Simulation summary

| compound | system | method | remark | result |
|---|---|---|---|---|
| the reaction BH2N(CH3)2* → BHN(CH3)2* + H* on Mo(321) | - | harmonic transition-state theory on RPBE//rev-vdW-DF2 | - | log10 of the forward rate constant in s⁻¹ (200 °C) 10.0; log10 of the forward rate constant in s⁻¹ (300 °C) 10.6; log10 of the forward rate constant in s⁻¹ (400 °C) 11.0; log10 of the backward rate constant in s⁻¹ (300 °C, per site at unit coverages) 6.5; log10 of the reaction probability per collision from the gas (300 °C) 0.0 |
| the reaction SiCl2CH3* → SiClCH3* + Cl* on Si-terminated IrSi(011) (axes b < a < c) | - | harmonic transition-state theory on r²SCAN+rVV10//rev-vdW-DF2 | the same calculation in rev-vdW-DF2 missed its lab check on barriers | log10 of the forward rate constant in s⁻¹ (200 °C) 12.3; log10 of the forward rate constant in s⁻¹ (300 °C) 12.3; log10 of the forward rate constant in s⁻¹ (400 °C) 12.4; log10 of the backward rate constant in s⁻¹ (300 °C, per site at unit coverages) 6.6 |
| reaction Ru(cymene)(chd)* → Ru(cyclo[CH2CHCHCHCHCH])(cymene)* + H* on Ru(10-11) | chd: 1,3-cyclohexadiene, cymene: p-cymene | harmonic transition-state theory on r²SCAN+rVV10//rev-vdW-DF2 | the same calculation in rev-vdW-DF2 missed its lab check on barriers; a lower path, on which other bonds change too, may exist | log10 of the forward rate constant in s⁻¹ (200 °C) 6.1; log10 of the forward rate constant in s⁻¹ (300 °C) 7.3; log10 of the forward rate constant in s⁻¹ (400 °C) 8.2; log10 of the backward rate constant in s⁻¹ (300 °C, per site at unit coverages) -27.7; log10 of the reaction probability per collision from the gas (300 °C) 0.0 |
| reaction Ir(CH2CHCHCH2)(Cp)* → Ir(Cp)* + CH2CHCHCH2* on Ir(211) | - | harmonic transition-state theory on RPBE//rev-vdW-DF2 | - | log10 of the forward rate constant in s⁻¹ (200 °C) 12.0; log10 of the forward rate constant in s⁻¹ (300 °C) 12.3; log10 of the forward rate constant in s⁻¹ (400 °C) 12.4; log10 of the backward rate constant in s⁻¹ (300 °C, per site at unit coverages) -7.9; log10 of the reaction probability per collision from the gas (300 °C) 0.0 |